* NH3 adsorbed on Ru(0001) precovered with 1.9 chd per nm², 1.59 nm² cell, chd: 1,3-cyclohexadiene: r2SCAN+rVV10//rev-vdW-DF2 (remark: the same calculation in rev-vdW-DF2 missed its lab check on clean surfaces; the clean surface's cell may differ in width) change in adsorption energy from the clean surface (positive if weaker) 0.33 eV
* NH2NH adsorbed on Mo(110) precovered with 2.9 (CH3)3CN per nm², 1.75 nm² cell: optB88-vdW//rev-vdW-DF2 (remark: the same calculation in rev-vdW-DF2 missed its lab check on clean surfaces; the clean surface's cell may differ in width) change in adsorption energy from the clean surface (positive if weaker) 0.36 eV
* Rh(cyclo[C(CHCH3)CHCHCHCH]) adsorbed on Rh(111) precovered with 4.0 N per nm², supercell area of 1.01 nm²: rev-vdW-DF2 (remark: this method missed its lab check on clean surfaces; it binds differently on the clean surface) change in adsorption energy from the clean surface (positive if weaker) 0.16 eV
* OH* on Ir(111) at an EtCp precoverage of 1.9 nm⁻², supercell area of 1.61 nm²: r2SCAN+rVV10//rev-vdW-DF2 (remark: the same calculation in rev-vdW-DF2 missed its lab check on clean surfaces; the clean surface's cell may differ in width) change in adsorption energy from the clean surface (positive if weaker) -0.04 eV